DFT results

Q³ α-cristobalite SiO2(101) surface (4.9 SiOH nm⁻²), band of the O-H stretch of weakly hydrogen-bonded OH bonded to Si (2 modes per cell) at the reacting site before the step O-H* + Mo(NtBu)2(NMe2)2 → O-Mo(NtBu)2(NMe2)* + HNMe2, cell covering 1.6 square nanometres by rev-vdW-DF2 (remark: such values missed their lab check in r2SCAN+rVV10) → intensity-weighted mean harmonic frequency 3539 cm^-1
diamond cubic Si (Fd-3m), Au on Si's site next to interstitial O, charge -1, Cs symmetry, local vibrational mode: the highest of 2, an asymmetric Si-O-Si stretch by r2SCAN meta-GGA → harmonic vibrational wavenumber 1097 cm^-1, ω_harm (64-site cell, 1 k-point) 1101 cm^-1, harmonic LVM frequency with the defect's ¹⁶O replaced by ¹⁸O 1047 cm^-1